Calculated properties

We ran r2SCAN+rVV10 on SiHMe3 adsorbed on bare β-Si3N4(0001) (coverage 0.67 per nm², intact) (remark: the surface is metastable, as it has a lower form; at best metastable, as a reacted form is lower in r2SCAN+rVV10) and found that its deformation energy of the substrate is 0.20 eV, its adsorbate strain energy (distortion/interaction analysis) is 0.27 eV, its interaction energy of adsorbate and substrate frozen in their adsorbed geometries is -1.96 eV and its nonlocal dispersion component of E_ads is -0.34 eV.

We ran r2SCAN+rVV10 on AlEt3 adsorbed on hydroxylated β-Ga2O3(010), with 5.8 terminal OH and 5.8 bridging OH per nm² (non-dissociative adsorption, θ = 0.73 nm⁻²) and found that its deformation energy of the substrate is 0.47 eV, its adsorbate strain energy (distortion/interaction analysis) is 0.43 eV, its interaction energy of adsorbate and substrate frozen in their adsorbed geometries is -2.69 eV and its nonlocal dispersion component of E_ads is -0.55 eV.